DFT results

brownmillerite Ba$_{2}$In$_{2}$O$_{5}$, Ba-site vacancy by r²SCAN with HSE06 band edges (remark: further charges may be stable) → emission bandwidth at 300 K for electron capture by a center of charge -1 0.54 eV